r2SCAN+rVV10 predicts that amorphous Zr0.69Al0.19Hf0.06Y0.06Ox (remark: a learned potential made the glass) has a density (d) of 5.311 g/cc, a Young modulus of 131.899 GPa, a mean cationic coordination number ⟨CN⟩ of 6.135, a bond length averaged over all bonds of 2.094 angstrom and a formation energy of -3.600 eV per atom.
r2SCAN+rVV10 predicts that amorphous Hf51Ti39Zr10 oxide (remark: a learned potential made the glass) has a mass per unit volume of 6.92 g/cc.
r2SCAN+rVV10 gives amorphous Ge–As–Te (27 at.% Ge, 18 at.% As and 55 at.% Te) (remark: a learned potential made the glass) a density (d) of 5.289 g/cc, a Young modulus of 21.527 GPa, a mean coordination of 2.753, a bond length averaged over all bonds of 2.633 angstrom and a formation energy of 0.072 eV per atom.
r2SCAN meta-GGA gives amorphous Zr–N (65 at.% Zr and 35 at.% N) (remark: a learned potential made the glass; some cells are partly ordered) a mass per unit volume of 6.42 g/cc.
r2SCAN+rVV10 gives amorphous Hf0.35Sr0.23Zr0.22Al0.2Ox (remark: a learned potential made the glass) a density (d) of 6.188 g/cc, a Young modulus of 115.009 GPa, a mean cationic coordination number ⟨CN⟩ of 6.040, a bond length averaged over all bonds of 2.197 angstrom and a formation energy of -3.549 eV per atom.
r2SCAN+rVV10 gives amorphous Si0.64Al0.25P0.11Ox (remark: a learned potential made the glass) a mass per unit volume of 2.31 g/cc.
r2SCAN+rVV10 predicts that amorphous Si-Al-O-N (cation ratio Si:Al = 89:11, N/(N+O) = 0.85) (remark: a learned potential made the glass) has a density (d) of 2.995 g/cc, a Young modulus of 228.930 GPa, a mean cationic coordination number ⟨CN⟩ of 4.031, a bond length averaged over all bonds of 1.747 angstrom and a formation energy of -1.327 eV per atom.
r2SCAN+rVV10 gives amorphous Sn0.5In0.18Si0.18Ga0.14Ox (remark: a learned potential made the glass) a mass per unit volume of 5.76 g/cc.
r2SCAN meta-GGA gives amorphous Co–P (78 at.% Co and 22 at.% P) (remark: a learned potential made the glass) a density (d) of 8.051 g/cc, a mean coordination of 11.925, a bond length averaged over all bonds of 2.481 angstrom and a formation energy of -0.125 eV per atom.
r2SCAN+rVV10 predicts that amorphous As–Te–Se (11 at.% As, 28 at.% Te and 61 at.% Se) (remark: a learned potential made the glass) has a mass per unit volume of 4.86 g/cc.
r2SCAN+rVV10 gives amorphous In87W13 oxide (remark: a learned potential made the glass) a mass per unit volume of 7.02 g/cc.
r2SCAN meta-GGA gives amorphous W68Co12Si12Zr8 (remark: a learned potential made the glass) a density (d) of 15.135 g/cc, a mean coordination of 12.54, a bond length averaged over all bonds of 2.830 angstrom and a formation energy of 0.187 eV per atom.
r2SCAN+rVV10 gives amorphous Si-Al-Zr-O-N (cation ratio Si:Al:Zr = 69:20:11, N/(N+O) = 0.31) (remark: a learned potential made the glass) a mass per unit volume of 3.07 g/cc.
r2SCAN+rVV10 gives amorphous Hf-La-Si-O-N (cation ratio Hf:La:Si = 76:16:8, N/(N+O) = 0.44) (remark: a learned potential made the glass) a mass per unit volume of 8.64 g/cc.
r2SCAN+rVV10 predicts that amorphous Zn0.51Sn0.28Ga0.21Ox (remark: a learned potential made the glass) has a density (d) of 5.909 g/cc, a Young modulus of 112.694 GPa, a mean cationic coordination number ⟨CN⟩ of 4.871, a bond length averaged over all bonds of 2.006 angstrom and a formation energy of -1.729 eV per atom.
r2SCAN+rVV10 predicts that amorphous Ta0.54Si0.1Te0.36Ox (remark: a learned potential made the glass) has a mass per unit volume of 6.32 g/cc.
r2SCAN+rVV10 gives amorphous Zn0.46Ge0.29Sn0.25Ox (remark: a learned potential made the glass) a mass per unit volume of 5.58 g/cc.
r2SCAN+rVV10 predicts that amorphous Si0.68Y0.24Sr0.08Ox (remark: a learned potential made the glass) has a mass per unit volume of 3.25 g/cc.
r2SCAN+rVV10 predicts that amorphous Sb–Te–S (5 at.% Sb, 22 at.% Te and 73 at.% S) (remark: a learned potential made the glass) has a mass per unit volume of 3.34 g/cc.
r2SCAN+rVV10 predicts that amorphous Hf-Al-O-N (cation ratio Hf:Al = 74:26, N/(N+O) = 0.34) (remark: a learned potential made the glass) has a mass per unit volume of 8.60 g/cc.
r2SCAN+rVV10 predicts that amorphous Ge–Te–S (18 at.% Ge, 47 at.% Te and 35 at.% S) (remark: a learned potential made the glass) has a density (d) of 4.428 g/cc, a Young modulus of 19.757 GPa, a mean coordination of 2.397, a bond length averaged over all bonds of 2.471 angstrom and a formation energy of -0.085 eV per atom.
r2SCAN+rVV10 gives amorphous Si79Ca21 oxynitride with 56% N (remark: a learned potential made the glass) a density (d) of 2.824 g/cc, a Young modulus of 138.408 GPa, a mean cationic coordination number ⟨CN⟩ of 4.379, a bond length averaged over all bonds of 1.914 angstrom and a formation energy of -1.959 eV per atom.
r2SCAN+rVV10 gives amorphous Ge–Te–Se–S (44 at.% Ge, 22 at.% Te, 11 at.% Se and 23 at.% S) (remark: a learned potential made the glass) a mass per unit volume of 4.54 g/cc.
r2SCAN+rVV10 predicts that amorphous As–S (39 at.% As and 61 at.% S) (remark: a learned potential made the glass) has a density (d) of 3.074 g/cc, a Young modulus of 13.949 GPa, a mean coordination of 2.387, a bond length averaged over all bonds of 2.279 angstrom and a formation energy of -0.068 eV per atom.
r2SCAN+rVV10 predicts that amorphous Ge–Sb–Se (19 at.% Ge, 50 at.% Sb and 31 at.% Se) (remark: a learned potential made the glass) has a density (d) of 5.562 g/cc, a Young modulus of 31.943 GPa, a mean coordination of 2.977, a bond length averaged over all bonds of 2.696 angstrom and a formation energy of -0.013 eV per atom.
a learned potential predicts that amorphous SiAlOx (Si:Al = 81:19) has a mass per unit volume of 2.246 g/cc, an atom density of 67.321 atoms/nm³ and a mean cationic coordination number of 4.014.
r2SCAN+rVV10 predicts that amorphous Ge–As–Se (8 at.% Ge, 10 at.% As and 82 at.% Se) (remark: a learned potential made the glass) has a density (d) of 4.229 g/cc, a Young modulus of 12.230 GPa, a mean coordination of 2.260, a bond length averaged over all bonds of 2.384 angstrom and a formation energy of -0.012 eV per atom.
r2SCAN+rVV10 gives amorphous Sn0.65Zn0.22W0.13Ox (remark: a learned potential made the glass) a mass per unit volume of 6.51 g/cc.
r2SCAN+rVV10 predicts that amorphous As–Te (45 at.% As and 55 at.% Te) (remark: a learned potential made the glass) has a density (d) of 5.372 g/cc, a Young modulus of 19.284 GPa, a mean coordination of 2.500, a bond length averaged over all bonds of 2.643 angstrom and a formation energy of 0.118 eV per atom.
r2SCAN+rVV10 gives amorphous ZrTiOx (Zr:Ti = 62:38) (remark: a learned potential made the glass) a mass per unit volume of 4.98 g/cc.
r2SCAN+rVV10 gives amorphous Sb–Te–Se–S (22 at.% Sb, 32 at.% Te, 24 at.% Se and 22 at.% S) (remark: a learned potential made the glass) a mass per unit volume of 5.01 g/cc.
r2SCAN+rVV10 predicts that amorphous Hf0.39Al0.26Ba0.21Y0.14Ox (remark: a learned potential made the glass) has a density (d) of 6.401 g/cc, a Young modulus of 93.326 GPa, a mean cationic coordination number ⟨CN⟩ of 5.900, a bond length averaged over all bonds of 2.252 angstrom and a formation energy of -3.539 eV per atom.